[DFT (r2SCAN)] hexagonal La5Pb3S [P6_3/mcm]: total spin magnetic moment with spin-orbit coupling = 1.05 μB per formula unit
[DFT (r2SCAN)] orthorhombic Ir2SnGe [Pmmn]: tin electric field gradient (Vzz) = 8.62 ×10²¹ V/m², ηQ(Sn) = 0.97, germanium electric field gradient (Vzz) = 5.78 ×10²¹ V/m², ηQ(Ge) = 0.48, Ge NQCC (absolute value) = 27.4 MHz, highest NQR transition frequency for Ge = 4.48 MHz